Task: estimate the r2SCAN+rVV10//rev-vdW-DF2 result for CH3OH* → CH3O* + H* on Ru(0001) with 1.3 1,5-cyclooctadiene molecules per nm² preadsorbed (1.59 nm² cell, cod: 1,5-cyclooctadiene) (remark: the same calculation in rev-vdW-DF2 missed its lab check on clean surfaces' barriers; the clean surface's cell may differ in width).
Answer: energy of the transition state less that on the clean surface, both relative to the gas -0.01 eV

Task: estimate the rev-vdW-DF2 result for CH3CH(CH3)OH(ads) → CH3CH(CH3)O(ads) + H(ads) on Mo(110) at a Cl precoverage of 8.0 nm⁻² (surface cell area 1.12 nm²) (remark: this method missed its lab check on clean surfaces' barriers).
Answer: energy of the transition state less that on the clean surface, both relative to the gas 0.96 eV

Task: estimate the optB88-vdW//rev-vdW-DF2 result for CH3CH2I* → CH3CHI* + H* on Cp-precovered Ir(111) (1.9 Cp/nm²) (surface cell area 1.61 nm²) (remark: the same calculation in rev-vdW-DF2 missed its lab check on clean surfaces' barriers; the layer has a lower arrangement that the search missed; the clean surface's cell may differ in width; further bonds break past the saddle).
Answer: energy of the transition state less that on the clean surface, both relative to the gas 0.42 eV

Task: estimate the optB88-vdW//rev-vdW-DF2 result for the reaction Rh(hfac)(CO)2* → Rh(CO)2* + hfac* on Rh(211) precovered with 5.6 CO per nm² (1.78 nm² cell, hfac: hexafluoroacetylacetonate) (remark: the same calculation in rev-vdW-DF2 missed its lab check on clean surfaces' barriers; the barrier may be too high, as the path starts above the reactants' lowest state; DFT didn't follow the whole path; it binds differently on the clean surface; the clean surface's value is doubtful).
Answer: energy of the transition state less that on the clean surface, both relative to the gas 2.15 eV